Computed values

formula, space group, case, theory, result
monoclinic Ba4Cu3Ag3, P2/m, periodic 1/1 multilayer, DFT (PBEsol), electronic density of states near the Fermi level (within about 0.4 eV) 0.522 states/eV per atom
1T-niobium diselenide, P-3m1, -, DFT (r2SCAN), electronic density of states near the Fermi level (within about 0.4 eV) 0.523 states/eV per atom
tetragonal Cr4AlGa, P4/mmm, periodic 1/1 multilayer, rSCAN, electronic density of states near the Fermi level (within about 0.4 eV) 0.856 states/eV per atom; spin polarisation near the Fermi level -2.60 %; largest local magnetic moment (spin contribution) 0.477 μ_B
orthorhombic La2Ir2Zn, Immm, -, DFT-LDA, electronic density of states near the Fermi level (within about 0.4 eV) 0.638 states/eV per atom
tetragonal TiCrMn, I4mm, -, hybrid DFT (HSE06), electronic density of states near the Fermi level (within about 0.4 eV) 0.462 states/eV per atom; Voigt–Reuss–Hill shear modulus 124.6 GPa; polycrystalline Young's modulus (Hill) 315.8 GPa; C11 446.7 GPa; C12 110.6 GPa; C13 130.6 GPa
tetragonal La2Pd4Sb2AsP, P-4m2, periodic 1/1 multilayer, hybrid DFT (HSE06), electronic density of states near the Fermi level (within about 0.4 eV) 0.275 states/eV per atom
tetragonal CaYSeS, P4mm, periodic 2/2 multilayer, rMS-RPBEl, electronic density of states near the Fermi level (within about 0.4 eV) 0.287 states/eV per atom
orthorhombic PtAuAl, Cmmm, periodic 1/1 multilayer, WC, electronic density of states near the Fermi level (within about 0.4 eV) 0.329 states/eV per atom
ThSi2-type yttrium disilicide, -, -, DFT (r2SCAN), electronic density of states near the Fermi level (within about 0.4 eV) 0.412 states/eV per atom
hexagonal TaZn3, P-6m2, -, hybrid DFT (HSE06), electronic density of states near the Fermi level (within about 0.4 eV) 0.400 states/eV per atom
WMoRuRh, P4/mmm, 4 + 4 superlattice, TM, electronic density of states near the Fermi level (within about 0.4 eV) 0.800 states/eV per atom
rhombohedral NbMoS4, R-3m, periodic 2/2 multilayer, r²SCAN+D3(BJ), electronic density of states near the Fermi level (within about 0.4 eV) 0.478 states/eV per atom
monoclinic Sn2CdGeSeSTe2, Pm, periodic 2/2 multilayer, hybrid DFT (HSE06), electronic density of states near the Fermi level (within about 0.4 eV) 0.101 states/eV per atom
Pt2Mo-type VNi2, Immm, -, optB86b-vdW, electronic density of states near the Fermi level (within about 0.4 eV) 0.881 states/eV per atom
hexagonal Fe3Ir, P63/mmc, -, WC, electronic density of states near the Fermi level (within about 0.4 eV) 1.290 states/eV per atom
monoclinic Sc3CuPt, P2/m, periodic 1/1 multilayer, hybrid DFT (HSE06), electronic density of states near the Fermi level (within about 0.4 eV) 0.540 states/eV per atom